Crystal, Space group, System, Functional, ε⊥ (normal to the (110) plane) [%]
Al₈Ir, I4/mmm, -2.25% (110) biaxial strain, DFT (r2SCAN), 1.591
Ti2Nb2MoNi, P4mm, +1.5% biaxial strain in the (110) plane, DFT (r2SCAN), -2.018
chalcopyrite zinc silicon diphosphide, I4̄2d, -2.4% (110) biaxial strain, hybrid DFT (HSE06), 1.510
CuGaMg₄, I422, +1.6% (110) biaxial strain, DFT (r2SCAN), -0.922
HfOSe, P4/nmm, -0.75% (110) biaxial strain, hybrid DFT (HSE06), 0.472
Ba₂F₆Zn, I4/mmm, -2% (110) biaxial strain, hybrid DFT (HSE06), 2.150
FePd4Ni4, I4/mmm, +1.5% biaxial strain in the (110) plane, DFT (r2SCAN), -1.922
GaSiSnY, P4/mmm, +3% (110) biaxial strain, DFT (r2SCAN), -1.532
Au₃CuLa₂Sn₄, P4̄m2, -1.6% (110) biaxial strain, DFT (r2SCAN), 1.766
Hf₃Mn₂Pd, P4/mmm, +1% (110) biaxial strain, DFT (r2SCAN), -0.883
chalcopyrite copper gallium selenide, I4̄2d, -0.8% (110) biaxial strain, hybrid DFT (HSE06), 0.711
Ca₂Ge₃MgPt₄, P4̄m2, -3% (110) biaxial strain, DFT (r2SCAN), 6.452
URh2Si2, I4/mmm, +3.6% biaxial strain in the (110) plane, DFT (PBEsol), -1.410
alpha-AuTi, -, -1.5% (110) biaxial strain, DFT (r2SCAN), 0.989
Co₅Ga₂Mn, I4/mmm, +1% (110) biaxial strain, DFT (PBEsol), -1.340
zirconium orthosilicate (ZrSiO₄), I4₁/amd, -1% (110) biaxial strain, hybrid DFT (HSE06), 1.200
ordered InP₀.₄As₀.₆, I4̄m2, +1.6% (110) biaxial strain, hybrid DFT (HSE06), -1.797
Cr₄Ta₅, I4/mmm, -3% (110) biaxial strain, DFT (r2SCAN), 3.382
Au3Mg4, I4/mmm, +1.2% biaxial strain in the (110) plane, DFT (r2SCAN), -0.635
D022 niobium trialuminide, I4/mmm, +1% (110) biaxial strain, DFT (r2SCAN), -0.246
Ge₃Pb, P4̄m2, +1% (110) biaxial strain, DFT (r2SCAN), -0.897
FeCuC5N6O, I4mm, +0.8% biaxial strain in the (110) plane, DFT (r2SCAN), -0.232
Ti7Bi, I4/mmm, -3% biaxial strain in the (110) plane, DFT (r2SCAN), 1.763
Pb5S2SeTe2, I4mm, +3% biaxial strain in the (110) plane, DFT (r2SCAN), -0.829